Ba$_{2}$Ag$_{2}$Se$_{3}$ [R-3m]
functional: an optimally tuned hybrid (PBE-based)
tuned fraction of short-range exact exchange: 39.8 %
spread Ω of the Wannier function used in the optimal tuning: 2.93 Å²

CuCdAlTe3 [I-42d]
functional: an optimally tuned hybrid (PBE-based)
tuned fraction of short-range exact exchange: 35.8 %
spread Ω of the Wannier function used in the optimal tuning: 3.15 Å²

Zr$_{3}$GeO$_{8}$ [I-42m]
functional: an optimally tuned hybrid (PBE-based)
tuned fraction of short-range exact exchange: 24.2 %
spread Ω of the Wannier function used in the optimal tuning: 1.19 Å²

GeSCl$_{2}$ [Pnna]
functional: an optimally tuned hybrid (PBE-based)
tuned fraction of short-range exact exchange: 32.5 %
spread Ω of the Wannier function used in the optimal tuning: 1.76 Å²

SrCrO$_{4}$ (strontium chromate) [P2$_{1}$/c]
functional: an optimally tuned hybrid (PBE-based)
tuned fraction of short-range exact exchange: 20.7 %
spread Ω of the Wannier function used in the optimal tuning: 1.07 Å²

ordered Sr$_{0.75}$Ca$_{0.25}$HfO$_{3}$ [Pm]
functional: an optimally tuned hybrid (PBE-based)
tuned fraction of short-range exact exchange: 27.2 %
spread Ω of the Wannier function used in the optimal tuning: 1.25 Å²

La$_{2}$Ti$_{2}$SiO$_{9}$ [C2/m]
functional: an optimally tuned hybrid (PBE-based)
tuned fraction of short-range exact exchange: 22.6 %
spread Ω of the Wannier function used in the optimal tuning: 1.35 Å²

K3TcN3 [P21/c]
functional: an optimally tuned hybrid (PBE-based)
tuned fraction of short-range exact exchange: 24.2 %
spread Ω of the Wannier function used in the optimal tuning: 5.41 Å²

Sr$_{3}$Ga$_{4}$O$_{9}$ [P-1]
functional: an optimally tuned hybrid (PBE-based)
tuned fraction of short-range exact exchange: 29.1 %
spread Ω of the Wannier function used in the optimal tuning: 1.14 Å²

Zn$_{2}$SiSe$_{4}$ [I-4]
functional: an optimally tuned hybrid (PBE-based)
tuned fraction of short-range exact exchange: 32.9 %
spread Ω of the Wannier function used in the optimal tuning: 2.85 Å²

LaGeS$_{3}$ [P2$_{1}$/c]
functional: an optimally tuned hybrid (PBE-based)
tuned fraction of short-range exact exchange: 28.0 %
spread Ω of the Wannier function used in the optimal tuning: 2.26 Å²

chalcopyrite silver gallium selenide
functional: an optimally tuned hybrid (PBE-based)
tuned fraction of short-range exact exchange: 30.8 %
spread Ω of the Wannier function used in the optimal tuning: 2.44 Å²

Sr$_{3}$SbBO$_{3}$ [P6$_{3}$/mmc]
functional: an optimally tuned hybrid (PBE-based)
tuned fraction of short-range exact exchange: 39.3 %
spread Ω of the Wannier function used in the optimal tuning: 4.06 Å²

Y$_{2}$O$_{2}$Te (yttrium oxytelluride) [I4/mmm]
functional: an optimally tuned hybrid (PBE-based)
tuned fraction of short-range exact exchange: 30.5 %
spread Ω of the Wannier function used in the optimal tuning: 3.28 Å²

SrBe$_{3}$O$_{4}$ [P-62c]
functional: an optimally tuned hybrid (PBE-based)
tuned fraction of short-range exact exchange: 32.2 %
spread Ω of the Wannier function used in the optimal tuning: 1.14 Å²

wolframite-type magnesium tungstate
functional: an optimally tuned hybrid (PBE-based)
tuned fraction of short-range exact exchange: 23.6 %
spread Ω of the Wannier function used in the optimal tuning: 1.08 Å²

Ca$_{3}$MgTe$_{4}$ [Cmmm]
functional: an optimally tuned hybrid (PBE-based)
tuned fraction of short-range exact exchange: 39.2 %
spread Ω of the Wannier function used in the optimal tuning: 2.96 Å²

CdZn$_{2}$S$_{3}$ [Cc]
functional: an optimally tuned hybrid (PBE-based)
tuned fraction of short-range exact exchange: 31.1 %
spread Ω of the Wannier function used in the optimal tuning: 2.82 Å²

AgGa2PSe2 [I-4m2]
functional: an optimally tuned hybrid (PBE-based)
tuned fraction of short-range exact exchange: 31.2 %
spread Ω of the Wannier function used in the optimal tuning: 2.28 Å²

NaLuS$_{2}$ (sodium lutetium sulfide) [R-3m]
functional: an optimally tuned hybrid (PBE-based)
tuned fraction of short-range exact exchange: 34.8 %
spread Ω of the Wannier function used in the optimal tuning: 2.17 Å²

natrotantite (Na$_{2}$Ta$_{4}$O$_{11}$)
functional: an optimally tuned hybrid (PBE-based)
tuned fraction of short-range exact exchange: 25.9 %
spread Ω of the Wannier function used in the optimal tuning: 1.11 Å²

stannite copper zinc silicon sulfide [I-42m]
functional: an optimally tuned hybrid (PBE-based)
tuned fraction of short-range exact exchange: 24.7 %
spread Ω of the Wannier function used in the optimal tuning: 3.66 Å²

Rb$_{2}$Sn$_{2}$Te$_{3}$ [P2$_{1}$/c]
functional: an optimally tuned hybrid (PBE-based)
tuned fraction of short-range exact exchange: 30.9 %
spread Ω of the Wannier function used in the optimal tuning: 3.48 Å²

CuAg₇B₂₄O₄₀ [P1]
functional: an optimally tuned hybrid (PBE-based)
tuned fraction of short-range exact exchange: 37.4 %
spread Ω of the Wannier function used in the optimal tuning: 1.67 Å²